{"compound": "monoclinic LiV4O10", "space_group": "Pm", "method": "r²SCAN+U", "net magnetic moment μ [μB/atom]": 0.0}
{"compound": "Nb3Pd", "space_group": "Cmmm", "method": "DFT (PBEsol)", "calculated energy band gap [eV]": 0.0}
{"compound": "NaCl-type tin arsenide", "method": "the Boltzmann equation for a metal (on r²SCAN's electron-phonon coupling, with PBEsol's spin-orbit correction)", "conduction-electron mean free path at 300 K calculated with r2SCAN plus any correction for spin-orbit interaction [nm]": 10.1, "phonon-limited electrical resistivity at 300 K [μΩ·cm]": 9.64, "r2SCAN square-wire resistivity ρ (w = 8 nm, T = 300 K, any SOC correction included) [μΩ·cm]": 16.1, "r2SCAN Drude scattering time τ of electrons at 300 K, including any SOC correction [fs]": 6.6, "resistivity anisotropy ρ_max/ρ_min (r2SCAN, with any spin-orbit correction)": 1.00, "ρph(300 K) along the best-conducting direction (r2SCAN, SOC-corrected where applicable) [μΩ·cm]": 9.64, "experiment": "resistivity = 50 μΩ cm (298 K)"}
{"compound": "cubic scandium hexaboride", "space_group": "Pm-3m", "method": "r2SCAN meta-GGA", "mean atomic volume [Å³/atom]": 10}
{"compound": "orthorhombic La2SnO5(2 1 0)", "space_group": "Pnma", "method": "r2SCAN meta-GGA", "ionization potential (IP) [eV]": 6.0}
{"compound": "rhombohedral Ca4SiO6", "space_group": "R-3c", "method": "HSE06 hybrid DFT", "calculated energy band gap [eV]": 5.7}
{"compound": "Tl2PtCl6", "space_group": "Fm-3m", "method": "r²SCAN+rVV10", "net magnetic moment μ [μB/atom]": 0.0}
{"compound": "monoclinic CaCoSi2O6", "space_group": "C2/c", "method": "Slack's formula on r²SCAN+U's elastic constants", "Slack-model lattice thermal conductivity κL at 300 K [W/(m K)]": 6.98}
{"compound": "D03-ordered triiron aluminide", "method": "r²SCAN+DMFT at 600 K with a fixed double counting, paramagnetic, with an assumed rate for phonons", "dc resistivity ρ at T = 600 K (DMFT) [μΩ·cm]": 201, "paramagnetic-state thermoelectric power at 600 K from dynamical mean-field theory [μV/K]": -26}
{"compound": "CaSc4Rh5", "space_group": "P4/mmm", "method": "r²SCAN with the coupling to phonons", "γ (r2SCAN, with SOC correction if any) [mJ/(mol K²)]": 6.68}
{"compound": "monoclinic Cu2HgSiTe2S2", "space_group": "C2", "system": "temperature: 600, carriers: electrons, doping: 19", "method": "r2SCAN meta-GGA", "electron deformation potential [eV]": 5.3, "electronic relative permittivity εel provided to AMSET": 10.9, "εs (AMSET input)": 15.4, "effective polar optical phonon energy [meV]": 16, "AMSET input longitudinal modulus [GPa]": 99}
{"compound": "tetragonal Ag2BeSiSe4", "space_group": "I-4", "method": "r2SCAN meta-GGA", "rigidity modulus [GPa]": 19, "modulus of elasticity in tension [GPa]": 52}
{"compound": "cubic Mg4Se3S", "space_group": "P-43m", "method": "r²SCAN+rVV10", "formation energy from the elements [eV per atom]": -1.5}
{"compound": "orthorhombic Co3Ge2", "space_group": "Pmma", "method": "r2SCAN meta-GGA", "calculated density [g/cc]": 8.56, "formation energy with respect to competing phases [meV atom⁻¹]": 46, "cohesion energy [eV per atom]": 4.43, "density of states at the Fermi level [per eV per atom]": 0.53}
{"compound": "cubic AcMg", "space_group": "Pm-3m", "method": "DFT (PBEsol)", "logarithmic average frequency of the Eliashberg function α²F(ω) with spin-orbit effects [meV]": 9.0, "clean-limit London penetration depth with spin-orbit coupling [nm]": 67, "ξ_clean (incl. spin-orbit coupling) [nm]": 366, "relative spread of the superconducting gap Δk across the Fermi surface with spin–orbit coupling (SOC) [%]": 44, "λ⟨ω²⟩ with SOC [meV²]": 87}
{"compound": "orthorhombic Nd3AlO6", "space_group": "Cmc2_1", "method": "r2SCAN meta-GGA", "formation energy from the elements [eV per atom]": -3.6}
{"compound": "SrSiO3", "space_group": "P-1", "method": "r2SCAN meta-GGA", "rigidity modulus [GPa]": 39, "modulus of elasticity in tension [GPa]": 102}
{"compound": "BaCa2O3", "space_group": "P-3m1", "method": "r2SCAN meta-GGA", "lattice thermal conductivity along the most conductive direction at 300 K (BTE, r2SCAN) [W/(m K)]": 4.33}
{"compound": "tetragonal NdZnSbO", "space_group": "P4/nmm", "method": "HSE06 hybrid DFT", "calculated density [g/cc]": 6.91, "formation energy with respect to competing phases [meV atom⁻¹]": -54}
{"compound": "Sr2Cu2O5", "space_group": "Pbam", "method": "HSE06 hybrid DFT", "mean atomic volume [Å³/atom]": 12}
{"compound": "tetragonal AgZn2InTe4(1 0 2)", "space_group": "I-4", "method": "r2SCAN meta-GGA", "remark": "may be polar", "surface formation energy [J/m^2]": 0.4}
{"compound": "hexagonal Sc2AsSe", "space_group": "P6_3/mmc", "method": "phonons alone in r²SCAN, at 300 K", "conduction-electron mean free path at 300 K calculated with r2SCAN plus any correction for spin-orbit interaction [nm]": 6.7, "phonon-limited electrical resistivity at 300 K [μΩ·cm]": 26.55}
{"compound": "monoclinic LaPt8As2", "space_group": "C2/m", "method": "r2SCAN meta-GGA", "ħω_p (r²SCAN) [eV]": 3.44, "ρ(300 K) for 8 nm × 8 nm wire from r2SCAN [μΩ·cm]": 46.6, "Ziman resistivity ρe-ph at T = 77 K (r²SCAN) [μΩ·cm]": 8.24, "Drude relaxation time at 300 K (r2SCAN) [fs]": 10.6, "temperature coefficient of resistivity (TCR) due to electron-phonon scattering at 300 K [% per K]": 0.345, "maximum-to-minimum directional resistivity ratio from the r²SCAN functional": 2.76}
{"compound": "tetragonal Sr4As2O", "space_group": "I4/mmm", "method": "strained cells' stresses (r²SCAN+rVV10)", "AMSET input longitudinal modulus [GPa]": 102}